r²SCAN run on Zr replacing Ti at the interface between C49-TiSi2(021) and Si(110), 1.19×10¹⁴ atoms/cm² (remark: an idealized interface; this method failed its lab check) finished: barrier height for electrons (ΦB,n) = 0.39 eV, SBH for holes = 0.39 eV
r2SCAN with HSE06 band edges run on tungsten on Ga2AsSb(110) (remark: this method failed a lab check: a barrier's change between two contacts on one III–V crystal; this method failed a lab check: a barrier's change between two nitrides or other such compounds on Si or Ge) finished: Schottky barrier to the conduction band = 0.24 eV, Schottky barrier to the valence band = 0.17 eV
r2SCAN with HSE06 band edges run on antimony on aluminum arsenide (001) (remark: this method failed a lab check: a barrier's change between two contacts on one III–V crystal; this method failed a lab check: a barrier's change between two nitrides or other such compounds on Si or Ge) finished: Schottky barrier to the conduction band = 0.62 eV, Schottky barrier to the valence band = 1.37 eV
r2SCAN with HSE06 band edges run on ZrCr2 on α-Ga2O3(0001) (remark: this method failed its lab check) finished: Schottky barrier to the conduction band = 0.21 eV, Schottky barrier to the valence band = 4.41 eV
r2SCAN with HSE06 band edges run on gadolinium disilicide on gallium nitride (10-10) (remark: this method failed its lab check; 4f levels left out) finished: Schottky barrier to the conduction band = 0.97 eV, Schottky barrier to the valence band = 2.19 eV
r2SCAN+rVV10 with HSE06 band edges run on cubic lanthanum antimonide (100) on a trigonal tellurium(10-10) substrate (remark: this method failed a lab check: a barrier's change between two metals on one substrate) finished: Schottky barrier to the conduction band = 0.43 eV, Schottky barrier to the valence band = -0.01 eV
r2SCAN with HSE06 band edges run on RuGa on H-terminated diamond(100) (remark: this method failed its lab check) finished: Schottky barrier to the conduction band = 4.93 eV, Schottky barrier to the valence band = 0.37 eV
r2SCAN with hybrid band edges run on gallium nitride–amorphous Al0.8Ge0.2O1.16N0.29 interface (remark: a learned potential made the glass; this method failed a lab check: barrier for electrons) finished: conduction band offset of the insulator with respect to the semiconductor = 1.801 eV
r2SCAN with HSE06 band edges run on tantalum on F-terminated diamond(111) (remark: this method failed its lab check) finished: Schottky barrier to the conduction band = 1.12 eV, Schottky barrier to the valence band = 4.17 eV
r2SCAN with HSE06 band edges run on palladium monosilicide on aluminum arsenide (001) (remark: this method failed a lab check: a barrier's change between two contacts on one III–V crystal; this method failed a lab check: a barrier's change between two nitrides or other such compounds on Si or Ge) finished: Schottky barrier to the conduction band = 0.96 eV, Schottky barrier to the valence band = 1.03 eV
r2SCAN+rVV10 with HSE06 band edges run on 1L tungsten disulfide contacted by osmium(0001) (remark: this method failed a lab check: a barrier's change between two contacts, against spectra) finished: Schottky barrier to the conduction band = 0.688 eV, Schottky barrier to the valence band = 1.379 eV
r2SCAN with HSE06 band edges run on LaCu2 on 4H-SiC(000-1) (remark: this method failed its lab check) finished: Schottky barrier to the conduction band = 2.53 eV, Schottky barrier to the valence band = 0.61 eV
r2SCAN+rVV10 with HSE06 band edges run on delafossite PtCoO2(0001) on a monoclinic vanadium pentoxide (001) substrate (remark: this method failed a lab check: a barrier's change between two metals on one substrate) finished: Schottky barrier to the conduction band = 0.34 eV, Schottky barrier to the valence band = 2.49 eV
r2SCAN with HSE06 band edges run on scandium antimonide on O-terminated diamond(100) (remark: this method failed its lab check) finished: Schottky barrier to the conduction band = 3.16 eV, Schottky barrier to the valence band = 2.13 eV
r2SCAN with HSE06 band edges run on vanadium diantimonide on AlGaN2(0001) (remark: this method failed its lab check) finished: Schottky barrier to the conduction band = 1.07 eV, Schottky barrier to the valence band = 3.11 eV
r2SCAN with hybrid band edges run on 4H-SiC–amorphous Si0.9Hf0.1O1.45N0.36 interface (remark: a learned potential made the glass; this method failed a lab check: barrier for electrons) finished: conduction band offset of the insulator with respect to the semiconductor = 2.881 eV